First-principles data

Within r2SCAN+U, Fe2CoNiSr4O12 [Cm] is found to have a Ni 3d orbital occupancy per atom of 8.0, an occupied Ni 3d band centre relative to E_F of -3.71 eV, a Co 3d orbital occupancy per atom of 6.8, an occupied Co 3d band centre relative to E_F of -4.98 eV, a Fe 3d orbital occupancy per atom of 5.6 and an occupied Fe 3d band centre relative to E_F of -5.77 eV. Within DFT-r2SCAN, lanthanum copper germanide (La2CuGe6) [Amm2] is found to have an interband part of Im ε(ω) at a photon energy of 3 eV of 15 and an interband part of Im ε(ω) at a photon energy of 5 eV of 8.9. AgGeF5 [C2/c] was studied in DFT-r2SCAN, where its m*_DOS (electrons) equals 0.53 m0, its N_c at 300 K equals 9.7e+18 cm⁻³, its energy separation to the next conduction band equals 3.23 eV, its valence-band hole effective mass equals 50 m0, its hole density-of-states effective mass equals 39 m0 and its N_v at 300 K equals 6e+21 cm⁻³. intermetallic ZrMo2Fe9 [R-3m] was studied in DFT-r2SCAN, where its calculated band-gap energy equals 0.0 eV. Within DFT-r2SCAN, Ti3CS3 [P2_1/m] is found to have an elastic stiffness C11 of 180 GPa, an elastic stiffness C12 of 47.9 GPa, an elastic stiffness C13 of 30.6 GPa, an elastic stiffness C22 of 250 GPa, an elastic stiffness C23 of 33.0 GPa and an elastic stiffness C33 of 167 GPa. ruthenium tantalum sulfide (RuTa4S8) [P6_3/mmc] was studied in DFT-r2SCAN, where its compression modulus equals 110 GPa. Within r2SCAN+rVV10, ZrTeSeS [P2_1/m] is found to have a N(E_F) with SOC of 0.05 per eV per atom. Within DFT-HSE06, cesium copper nickel fluoride (Cs2CuNi3F12) [R-3m] is found to have a calculated band-gap energy of 0.0 eV. Within DFT-r2SCAN, nickel germanide (Ni3Ge2) [Cmcm] is found to have an average volume per atom of 13 Å³/atom. Within DFT-r2SCAN, intermetallic ZrCoNiGa [F-43m] is found to have a ⟨q_Bader⟩(Zr) of 1.48 e, a ⟨q_Bader⟩(Co) of -0.56 e, a ⟨q_Bader⟩(Ni) of -0.76 e and a ⟨q_Bader⟩(Ga) of -0.16 e. ordered RhIn0.25Ga0.75 [I4/mmm] was studied in DFT-r2SCAN, where its E_form equals -0.6 eV per atom. Within DFT-r2SCAN, scandium hafnium nitride (ScHf6N8) [Fm-3m] is found to have an elastic stiffness C11 of 545 GPa, an elastic stiffness C12 of 109 GPa and an elastic stiffness C44 of 166 GPa. Within DFT-r2SCAN, magnesium nickel boride (MgNi4B4) [P4_2/n] is found to have an interband part of Im ε(ω) at a photon energy of 0.5 eV of 71, an interband part of Im ε(ω) at a photon energy of 0.75 eV of 49, an interband part of Im ε(ω) at a photon energy of 1 eV of 37, an interband part of Im ε(ω) at a photon energy of 1.25 eV of 25, an interband part of Im ε(ω) at a photon energy of 1.5 eV of 17 and an interband part of Im ε(ω) at a photon energy of 2 eV of 18. Within r2SCAN+rVV10, Zn3(AsO4)2·8H2O [C2/m] is found to have an elastic stiffness C11 of 101 GPa, an elastic stiffness C12 of 22.8 GPa, an elastic stiffness C13 of 53.1 GPa, an elastic stiffness C22 of 62.1 GPa, an elastic stiffness C23 of 27.6 GPa and an elastic stiffness C33 of 118 GPa. Within DFT-r2SCAN, beta-potassium borohydride is found to have a K 3p orbital occupancy per atom of 6.0, a centre of gravity of the occupied K 3p states with respect to the top of the valence band of -10.83 eV, a B 2p orbital occupancy per atom of 2.9, a centre of gravity of the occupied B 2p states with respect to the top of the valence band of -0.64 eV, a H 1s orbital occupancy per atom of 1.0 and a centre of gravity of the occupied H 1s states with respect to the top of the valence band of -1.81 eV. copper tantalum telluride (CuTaTe3) [Pnma] was studied in r2SCAN+rVV10, where its average volume per atom equals 26 Å³/atom.